Task: estimate the r²SCAN+rVV10 result for Ni2LaCaSi4 in Amm2.
Answer: density of states within about 0.2 eV of the Fermi energy 0.393 states/eV per atom

Task: estimate the LDA result for YHfN2 in R-3m.
Answer: density of states within about 0.2 eV of the Fermi energy 0.213 states/eV per atom and average electron speed at the Fermi level 9.088 10⁵ m/s

Q: What does vdW-DF-C09 give for Cu3Ru in P-6m2?
A: The density of states within about 0.2 eV of the Fermi energy is 0.758 states/eV per atom.

Q: What does PBEsol give for Mo3W5 in Im-3m (remark: doubtful)?
A: The density of states within about 0.2 eV of the Fermi energy is 0.497 states/eV per atom.

Q: What does PBEsol give for Ir7Ni in Fm-3m?
A: The density of states within about 0.2 eV of the Fermi energy is 1.095 states/eV per atom, the near-EF spin polarization is 1.62 %, the G_VRH is 206.9 GPa, the aggregate Young's modulus Y (VRH) is 521.3 GPa, the second-order elastic constant C11 is 568.2 GPa and the second-order elastic constant C12 is 257.7 GPa.

Task: estimate the HSE06 result for MoZn2 in R-3m.
Answer: density of states within about 0.2 eV of the Fermi energy 0.388 states/eV per atom and average electron speed at the Fermi level 5.260 10⁵ m/s

Q: What does MS1 give for SnInMg2Sr in I4mm (sheared by +3.6% between the [110] and [001] axes)?
A: The density of states within about 0.2 eV of the Fermi energy is 0.260 states/eV per atom, the total energy per atom referenced to zero strain is 3.683 meV per atom and the shear stress is 1.145 GPa.

Q: What does optB88-vdW give for CuPdCd2P2 in P-6m2?
A: The density of states within about 0.2 eV of the Fermi energy is 0.403 states/eV per atom.

Task: estimate the LDA (VWN) result for PtTe in R-3m (ε_biax = -1.6% in the (0001) plane).
Answer: density of states within about 0.2 eV of the Fermi energy 0.463 states/eV per atom and average electron speed at the Fermi level 7.962 10⁵ m/s

Task: estimate the MS0 result for Heusler Co2FeGe ([111] axis strained by +1.6%, remaining dimensions unchanged).
Answer: density of states within about 0.2 eV of the Fermi energy 0.222 states/eV per atom, average electron speed at the Fermi level 7.138 10⁵ m/s, near-EF spin polarization 43.53 %, max. atomic spin moment ms 3.052 μB, total energy per atom referenced to zero strain 3.458 meV per atom and uniaxial stress σ (positive in tension) 5.722 GPa

Q: What does optB88-vdW give for SnPd3Se5 in R3?
A: The density of states within about 0.2 eV of the Fermi energy is 0.390 states/eV per atom.

Task: estimate the LDA result for VAu in P4/nmm (at 16 GPa).
Answer: density of states within about 0.2 eV of the Fermi energy 1.217 states/eV per atom, average electron speed at the Fermi level 2.379 10⁵ m/s and max. atomic spin moment ms 0.000 μB

Task: estimate the HSE03 result for CoSc2 in I4/mcm.
Answer: density of states within about 0.2 eV of the Fermi energy 0.927 states/eV per atom

Q: What does LDA give for Hg4SSe2Te in C2/m?
A: The density of states within about 0.2 eV of the Fermi energy is 0.436 states/eV per atom.

Task: estimate the HSE06 result for SnNi in P6/mmm.
Answer: density of states within about 0.2 eV of the Fermi energy 0.479 states/eV per atom

Q: What does rVV10 give for MoNa2Br6 in R-3 (-4.5% uniaxial strain parallel to [11-20])?
A: The density of states within about 0.2 eV of the Fermi energy is 0.591 states/eV per atom, the near-EF spin polarization is 100 %, the max. atomic spin moment ms is 1.655 μB, the total energy per atom referenced to zero strain is 4.438 meV per atom and the uniaxial stress σ (positive in tension) is -1.131 GPa.

Q: What does PBEsol+SOC give for ZnNbSc2 in P4/mmm (ε_biax = -3.6% in the (100) plane)?
A: The density of states within about 0.2 eV of the Fermi energy is 0.950 states/eV per atom and the average electron speed at the Fermi level is 2.971 10⁵ m/s.

Q: What does mBEEF give for Ni3Mg2As in R-3m?
A: The density of states within about 0.2 eV of the Fermi energy is 0.504 states/eV per atom.

Task: estimate the MGGAC result for VZrC2 in P6_3/mmc.
Answer: density of states within about 0.2 eV of the Fermi energy 0.454 states/eV per atom

Q: What does optB88-vdW give for SnZn2Ti3 in P4/mmm?
A: The density of states within about 0.2 eV of the Fermi energy is 0.979 states/eV per atom.

Q: What does r2SCAN give for Sr2Zn2In2GaPb3 in C2?
A: The density of states within about 0.2 eV of the Fermi energy is 0.299 states/eV per atom.

Q: What does LDA give for Ni2RuMgC in P4/mmm?
A: The density of states within about 0.2 eV of the Fermi energy is 0.325 states/eV per atom.

Q: What does HSE06 give for CuZr2Hf in P4/mmm (ε_biax = -0.8% in the (001) plane)?
A: The density of states within about 0.2 eV of the Fermi energy is 0.545 states/eV per atom, the average electron speed at the Fermi level is 3.203 10⁵ m/s, the total energy per atom referenced to zero strain is 1.122 meV per atom and the average in-plane stress (tensile positive) is -1.304 GPa.

Task: estimate the HSE06 result for Pb3Ge5 in Pmm2 (lattice fixed to that of Sn3Ge5).
Answer: density of states within about 0.2 eV of the Fermi energy 0.100 states/eV per atom